Calculated properties

trigonal Ni₂In₃ (P3̄m1), zirconium-on-indium substitution (Zr_In) (11-fold site), substituted fraction x = 1/27 / HSE06 / average DOS within approximately ±0.4 eV of the Fermi level: 0.273 states/eV per atom